| Compound | Symmetry | Functional | Result |
|---|---|---|---|
| Zr6RuPt2Si6 | Immm | r2SCAN | average nearest-neighbor distance around Pt (CN = 4) 2.420 Å |
| La2Pd5Pt3Al6 | Pm | r2SCAN | average nearest-neighbor distance around Pt (CN = 4) 2.620 Å; average nearest-neighbor distance around Pd (CN = 4) 2.559 Å |
| Ge4Nb4Pd3Pt | Pm | r2SCAN | average nearest-neighbor distance around Pt (CN = 4) 2.505 Å; average nearest-neighbor distance around Pd (CN = 4) 2.487 Å |
| BaNiPtP3 | P21/c | PBEsol | average nearest-neighbor distance around Pt (CN = 4) 2.310 Å; average nearest-neighbor distance around Ni (CN = 4) 2.232 Å |